Calculated properties

[RPBE-D3//r2SCAN+rVV10] EtSH adsorbed on fluorinated α-Al2O3(0001), with 5.1 terminal F and 5.1 bridging F per nm², not dissociated, surface concentration 0.73E14 cm-2 (remark: not checked against measurements): adsorption energy (negative if bound) = -0.87 eV
[LDA on r2SCAN+rVV10 geometries] wurtzite Zn0.67Mg0.33O(0001) film sandwiched between two Mo(110) electrodes under short-circuit boundary conditions, 8 cation planes, ordered alloy with the minority cation along zigzag chains, strained bcc Mo electrodes (film lattice), single ferroelectric domain (remark: not checked against measurements; the electrode is strained by up to 5.3%; an interface reacted; carriers spilled into the film in r2SCAN+rVV10, so barriers and fields reflect a pinned band edge, not the interface): out-of-plane electric field in the film (negative if it opposes the polarization) = 2.8 MV/cm
[PBEsol on HSE06 geometries] wurtzite GaN [P63mc, #186], Be_Ga-Fe_Ga associate, charge -1, spin 5/2, about C1 symmetry, nucleus: Fe with 4 N at 1.95 to 1.99 Å, part of the defect and with the most spin: net spin on the atom (in its Voronoi cell) = 3.828 electrons
[r2SCAN meta-GGA] Cr at the fcc Rh Σ5 (210)[001] symmetric tilt GB, solute on the roomiest Rh site, 0.81 nm² of boundary per solute atom (remark: this method missed its lab check): segregation energy from a substitutional site in bulk Rh (negative if bound) = 0.19 eV
[r2SCAN meta-GGA] monoclinic HfO2, N_O-N_O associate, O sites with 3 Hf ligands, mean bond length 2.08 Å, and 3 Hf ligands, mean bond length 2.08 Å, net spin moment 2 μB when the charge is +2 and 1 μB when it is +1 (remark: the spin is unsure; such barriers missed their lab check, and real ones can be far lower): classical capture barrier from the configuration-coordinate curves (electron capture at charge +2) = 0.72 eV, Marcus capture barrier (electron capture at charge +2) = 0.57 eV
[rev-vdW-DF2] Cl on IrSi(011) (b < a < c), Si-terminated and precovered with 7.6 Si adatoms/nm², supercell area of 1.57 nm² (remark: the surface itself rearranges): shortest bond from adsorbate Cl to surface Si = 2.09 Å
[ωB97X-D3(BJ)] product adduct in the gas-phase ligand-exchange reaction of RhCl3 with SiH2I2 to give RhCl2I and SiH2ClI, singlet state: Si-Cl distance (bond that the reaction forms) = 2.03 Å, Si-Cl Mayer bond order (bond that the reaction forms) = 1.23
[r2SCAN ΔSCF on r2SCAN+rVV10 geometries] Ru(0001), with a quarter layer of O in hcp hollows (2×2), Cl atom (bonded to Nb; one of 2 alike) of intact adsorbed NbCl5, coverage 0.99 per nm² (remark: not checked against measurements): core-level Cl 2p3/2 binding-energy shift (relative to Cl bonded to Nb in gaseous NbCl5, a mean over 5 such atoms, after adding the adsorbate-free surface's work function) = -3.08 eV, initial-state part of the Cl 2p3/2 shift (relative to Cl bonded to Nb in gaseous NbCl5, a mean over 5 such atoms, after adding the adsorbate-free surface's work function) = -0.97 eV, final-state (screening) part of the Cl 2p3/2 shift (relative to Cl bonded to Nb in gaseous NbCl5, a mean over 5 such atoms, after adding the adsorbate-free surface's work function) = -2.11 eV
[rev-vdW-DF2] gaseous InC10H24NO, the monomer of In2(tBu)4(C2H6NO)2 (C2H6NO has SMILES CN(C)[O-]), from the crystal with space group P-1, 2 formula units per primitive cell, hypothetical packing copied from the Ga analogue: dipole moment = 2.08 D
[LAK on r2SCAN geometries] amorphous InGaZnO_x (In/Ga/Zn molar ratio 2/3/1), Ga atom (bonded to 4 O; to 5 O without the defect; 3.51 Å from the defect) at interstitial H (charge -1; as H on metal; nearest metals Zn at 1.6 Å, Ga at 1.7 Å, Ga at 3.2 Å, Ga at 3.5 Å and Zn at 3.6 Å) (remark: such values missed their lab check; a learned potential made the glass; usually not the lowest form at this charge): quadrupole coupling C_Q of ⁷¹Ga = -30.3 MHz
[r2SCAN+rVV10] Pd(100) surface carrying 9.9 adsorbed chlorine atoms per nm², with no termination before adsorption, 1.21 nm² supercell (remark: its electronic state is in doubt; r2SCAN+rVV10's magnetism here may be an artefact): mean Bader charge (added Cl bonded to 2 Pd) = -0.37 e, mean Cl-Pd bond length (added Cl bonded to 2 Pd) = 2.392 Å
[r2SCAN+rVV10] initially bare 4H-SiC(11-20), after adsorbing 29.8 F per nm², removal of one surface atom as SiF3(g), 1.07 nm² cell (remark: not checked against measurements; a rebuilt layer, which a real surface needn't reach; an upper bound): removal energy (at the easiest site found, with any ligands taken from the surface) = 1.27 eV